## TiMoS2Te2 in P-6m2
r²SCAN+rVV10 results
elastic constant C44: 11.05 GPa
Poisson's ratio (Hill average): 0.268

## Ba₅Ga in No. 123
PET-OMat-S (machine-learned potential) results
elastic constant C44: 8.15 GPa
Poisson's ratio (Hill average): 0.217
longitudinal speed of sound in a polycrystal: 2.309 km/s
transverse speed of sound in a polycrystal: 1.389 km/s
elastic Debye temperature: 121.3 K

## Ca₅Ga₄Sn in No. 123
MACE-MPA-0 (machine-learned potential) results
elastic constant C44: 34.82 GPa
Poisson's ratio (Hill average): 0.194
longitudinal speed of sound in a polycrystal: 4.288 km/s
transverse speed of sound in a polycrystal: 2.643 km/s
elastic Debye temperature: 295.2 K

## HfZrSbP in No. 187
PET-MAD-S 1.6 (machine-learned potential) results
elastic constant C44: 114.1 GPa
Poisson's ratio (Hill average): 0.253
longitudinal speed of sound in a polycrystal: 5.027 km/s
transverse speed of sound in a polycrystal: 2.892 km/s
elastic Debye temperature: 347.0 K

## In₇As₄Sb₃ in No. 146
SevenNet-l3i5 (machine-learned potential) results
elastic constant C44: 15.14 GPa
Poisson's ratio (Hill average): 0.324
Vickers hardness (empirical estimate): 2.515 GPa
longitudinal speed of sound in a polycrystal: 3.454 km/s
transverse speed of sound in a polycrystal: 1.762 km/s
elastic Debye temperature: 184.2 K

## ReNi₂Pd₂Cu₃ in No. 99
PET-OMat-S (machine-learned potential) results
elastic constant C44: 97.59 GPa
Poisson's ratio (Hill average): 0.363
longitudinal speed of sound in a polycrystal: 4.696 km/s
transverse speed of sound in a polycrystal: 2.180 km/s
elastic Debye temperature: 312.2 K

## InSnTe in R-3m
SevenNet-l3i5+D3(BJ) (machine-learned potential) results
elastic constant C44: 6.03 GPa
Poisson's ratio (Hill average): 0.337

## TaPt₂Al₅ in No. 139
MACE-MPA-0 (machine-learned potential) results
elastic constant C44: 67.12 GPa
Poisson's ratio (Hill average): 0.309
longitudinal speed of sound in a polycrystal: 4.911 km/s
transverse speed of sound in a polycrystal: 2.581 km/s
elastic Debye temperature: 345.8 K